Formula; Symmetry; Functional; Surface formation energy [J/m^2]
monoclinic UO₅Se (100); P2₁/m; r²SCAN+D4; 0.21